Computed values

Crystal  Space group  Theory  Remark  Result
NiMn2Fe3(PO4)6  P1, triclinic  r²SCAN+U  -  mean Bader charge (Ni) 1.58 e; mean Bader charge (Mn) 1.93 e; mean Bader charge (Fe) 2.05 e; mean Bader charge (P) 3.90 e; mean Bader charge (O) -1.46 e
NiAsTe  P21/c, monoclinic  r²SCAN  -  volume 19.5 Å³/atom
RbBrCl4  P-1, triclinic  r²SCAN+rVV10  -  electron mass (at 16° from [1−11]) 0.53 m_e; electron mass (at 18° from b) 11 m_e; electron mass (at 11° from [10−1]) 22 m_e
MgNpS3  P21/m, monoclinic  r²SCAN shifted to the HSE06 gap  -  refractive index at 589 nm (at 19° from c) 2.53; refractive index at 589 nm (at 22° from b) 2.96; refractive index at 589 nm (at 30° from a) 3.03
CuTi2Se4  C2/m, monoclinic  r²SCAN  -  hydrostatic bulk modulus 67.1 GPa
Mn2Hg5  P4/mbm, tetragonal  r²SCAN  -  mean Bader basin volume (Mn) 13.7 Å³; mean Bader basin volume (Hg) 23.8 Å³
Na5Tm4Si4O16F  I-4, tetragonal  r²SCAN shifted to the HSE06 gap  4f levels left out  onset of direct absorption at 1 per μm 7.10 eV; theoretical onset above band gap 0.33 eV; onset of direct absorption at 10 per μm 7.93 eV; direct absorption at 589 nm 0.00 per μm; efficiency of an ideal solar cell 0.5 μm thick by direct absorption 0.0 %
Rb4LiCu3F12  I4/mmm, tetragonal  r²SCAN  -  volume 13.6 Å³/atom
ordered Ra2CuO2I0.5Br0.5  P2/m, monoclinic  r²SCAN+rVV10  -  energy above hull 6 meV/atom; cohesive energy 4.54 eV/atom; density 6.27 g/cm³; formation energy with spin-orbit coupling -2.097 eV/atom
AuGe12Si16P3  P1  HSE06  -  theoretical band gap 0.47 eV
LiBaCrF6  P21/c, monoclinic  r²SCAN+U  -  nearest neighbours (Li–F) 1.82 Å; nearest neighbours (Cr–F) 1.89 Å; nearest neighbours (Ba–F) 2.61 Å
Au7Ga2  P-62m, hexagonal  r²SCAN  -  formation energy -0.08 eV/atom